We ran DFT-HSE06 on the silicon-vacancy pair (Si_Zr–V_O) in monoclinic zirconia (q = -1, S = 1/2, 3-fold coordinated O site with a mean Zr–O distance of 2.09 Å, approximate C1 symmetry) and found that its net spin on all the O atoms is 0.25 electrons, its net spin on all the Si atoms is 0.48 electrons and its net spin on all the Zr atoms is 0.27 electrons.